{"compound": "orthorhombic Ag3Cu7(110) slab", "space_group": "Pmmm", "system": "slab thickness = 4.0 Å", "method": "r2SCAN meta-GGA", "remark": "doubtful", "average DOS within approximately ±0.2 eV of the Fermi level [states/eV per atom]": 0.264}
{"compound": "MgCdZn2O4", "space_group": "P2/m", "system": "neutral Mg vacancy, 32-atom cell, from the pure elements", "method": "HSE06 hybrid DFT", "remark": "doubtful: it includes the strain energy of another functional's geometry", "E_form [eV]": 7.98}
{"compound": "tetragonal LaAgCuGe2(100) slab", "space_group": "I-4m2", "system": "slab thickness = 6.4 Å", "method": "vdW-DF3-opt2", "computed band gap [eV]": 0.00}
{"compound": "NiB4O7", "space_group": "Cmcm", "system": "Ge substituting for B (site 2 of 2), 6.25% Ge", "method": "HSE06 hybrid DFT", "computed electronic gap between occupied and empty levels [eV]": 0.546, "net spin magnetisation per cell [μB]": 7, "maximum local spin moment [μB]": 1.768}
{"compound": "orthorhombic AIS(100) slab", "space_group": "Pmn21", "system": "slab thickness = 6.2 Å", "observed": "bulk AgInS2 (phase not stated): band gap 1.87 eV (approximate)", "method": "HSE06 hybrid DFT", "computed band gap [eV]": 2.22}
{"compound": "MnTe2", "space_group": "P-3m1", "system": "sheet, 1 layer", "method": "HSE06 hybrid DFT", "computed band gap [eV]": 0.00}
{"compound": "CdRh2O4", "space_group": "Fd-3m", "system": "neutral Rh vacancy, 28-atom cell", "method": "mBJ", "net spin magnetisation per cell [μB]": 3, "maximum local spin moment [μB]": 0.314}
{"compound": "tetragonal MnNi6Zn", "space_group": "P4/mmm", "method": "HLE17", "average DOS within approximately ±0.4 eV of the Fermi level [states/eV per atom]": 0.745, "spin polarization ratio near the Fermi energy [%]": -57.52, "maximum local spin moment [μB]": 3.937}
{"compound": "hexagonal tantalum monocarbide", "space_group": "P63/mmc", "system": "neutral C monovacancy (V_C), 36-atom cell, Ta-rich growth conditions", "method": "SevenNet-l3i5 (machine-learned potential)", "E_form [eV]": 0.15}
{"compound": "Sc5SiSe4", "system": "thin (100)-oriented layer, slab thickness ca. 9 Å, Miller indices {310} referred to the underlying cubic lattice", "method": "SG4", "average DOS within approximately ±0.2 eV of the Fermi level [states/eV per atom]": 0.494}
{"compound": "triclinic rhenium ditelluride", "space_group": "P-1", "system": "two-dimensional crystal, 1L nanosheet", "method": "HSE06+D3", "valence band maximum below the vacuum level [eV]": 5.02}
{"compound": "monoclinic SrH4O2Cl2", "space_group": "C2/c", "system": "S substitutional on Cl (S_Cl), 1/8 substitution", "method": "RS-DDH", "remark": "doubtful", "computed largest spacing between adjacent energy levels near the Fermi level [eV]": 3.877}
{"compound": "rhombohedral Ga4Al3As7", "space_group": "R3", "system": "neutral Ga-on-As antisite (Ga_As) (next to 2 Al and 2 Ga), 56-atom cell, chemical potentials of the pure elements", "method": "DFT-LDA", "remark": "doubtful: it includes the strain energy of another functional's geometry", "E_form [eV]": 2.49}
{"compound": "cubic Ag4SnBi", "space_group": "F-43m", "system": "neutral Ag monovacancy (V_Ag), 24-atom cell, chemical potentials of the pure elements", "method": "r2SCAN meta-GGA", "E_form [eV]": 0.46}
{"compound": "MgGaAlSeS2Te", "space_group": "P1", "method": "PET-OMat-S (machine-learned potential)", "ΔE_f [eV atom⁻¹]": -0.86}
{"compound": "Y10In3Te3", "space_group": "P-62m", "system": "Se substituting for Te, 1 in 6", "method": "DFT-LDA", "average DOS within approximately ±0.4 eV of the Fermi level [states/eV per atom]": 0.824}
{"compound": "monoclinic ZrTaW2C4(100) slab", "space_group": "P21/m", "system": "slab thickness = 11.9 Å", "method": "DFT (PBEsol)", "surface energy per unit area [J/m^2]": 3.39}
{"compound": "orthorhombic WCr2BiO8", "space_group": "Cmmm", "system": "neutral W-on-Cr antisite (W_Cr), 24-atom cell, chemical potentials of the pure elements", "method": "HSE06 hybrid DFT", "remark": "doubtful: it includes the strain energy of another functional's geometry", "E_form [eV]": -0.87}
{"compound": "monoclinic RuCu5(100) slab", "space_group": "C2/m", "system": "slab thickness = 11.5 Å", "method": "HSE06 hybrid DFT", "computed band gap [eV]": 0.00}
{"compound": "tetragonal Ti3FeIr2", "space_group": "P4/mmm", "system": "Mg substitutional on Ti (Mg_Ti) (13-fold site), 16.7% Mg-doped", "method": "DFT-LDA", "average DOS within approximately ±0.4 eV of the Fermi level [states/eV per atom]": 0.698}
{"compound": "tetragonal RbIn4I5(110) slab", "space_group": "I4/m", "system": "slab thickness = 7.7 Å", "method": "HISS", "computed min. direct gap [eV]": 3.269}
{"compound": "monoclinic HfZr2N2O3", "space_group": "Cm", "system": "neutral Zr-on-Hf antisite (Zr_Hf) (next to 3 N and 3 O), cell size N_atoms = 32", "method": "r2SCAN meta-GGA", "mean outward relaxation of the nearest neighbours around the defect [Å]": 0.019, "largest displacement magnitude among host-lattice atoms [Å]": 0.035}
{"compound": "orthorhombic germanium oxide(100) slab", "space_group": "Pnma", "system": "slab thickness = 9.7 Å", "method": "r2SCAN+rVV10", "valence band maximum below the vacuum level [eV]": 7.29}
{"compound": "tetragonal ordered In0.2Ga0.4Al0.4N(110) slab", "space_group": "I4mm", "system": "slab thickness = 8.6 Å", "method": "HSE06 hybrid DFT", "average nearest-neighbor distance [Å]": 1.996, "film thickness measured between the outermost atomic centers [Å]": 7.002, "minimum interatomic distance [Å]": 1.912}
{"compound": "tetragonal phosphonium bromide", "space_group": "P4/nmm", "system": "two-dimensional crystal, 3 monolayers", "method": "TASK", "electron affinity χ [eV]": 2.60}
{"compound": "monoclinic La2YIn3Se6", "space_group": "C2/m", "method": "HSE06 hybrid DFT", "ΔE_f [eV atom⁻¹]": -1.51}
{"compound": "tetragonal IrRhNi2Al4(110) slab", "space_group": "P4/mmm", "system": "slab thickness = 10.4 Å", "method": "DFT-LDA", "average DOS within approximately ±0.2 eV of the Fermi level [states/eV per atom]": 0.449}
{"compound": "tetragonal Ir2NiO6(001) slab", "space_group": "P42/mnm", "system": "slab thickness = 13.9 Å", "method": "r2SCAN meta-GGA", "remark": "doubtful", "work function [eV]": 5.65}
{"compound": "tetragonal La2Au3AgAl4", "space_group": "P-4m2", "system": "neutral La monovacancy (V_La), 30-atom cell, chemical potentials of the pure elements", "method": "r2SCAN+SOC", "remark": "doubtful: it includes the strain energy of another functional's geometry", "E_form [eV]": 4.24}
{"compound": "tetragonal silver tantalate(101) slab", "system": "slab thickness = 9.6 Å", "method": "HSE06 hybrid DFT", "computed min. direct gap [eV]": 3.618}
{"compound": "ScZrBi", "system": "thin (001)-oriented layer, ~8 Å thick, indexed on the ordered crystal's axes, outermost Sc replaced by Li", "method": "DFT-LDA", "average DOS within approximately ±0.2 eV of the Fermi level [states/eV per atom]": 1.247}
{"compound": "ZrCu2Ga", "space_group": "Fm-3m", "system": "Hg substituting for Ga, 1 in 8", "method": "DFT (PBEsol)", "remark": "doubtful", "substitution energy [eV]": 0.37}